Calculated properties

When the (100) surface of HfV2O7 in Pa-3 (ending in O over V, from the bulk band edges) is calculated with HSE06, the E_vac − E_CBM is 5.91 eV.

We ran r²SCAN on the orthorhombic AsC2Sc4(001) surface in Cmcm, #63 (top layer Sc, then C) and found that its work function Φ is 2.92 eV.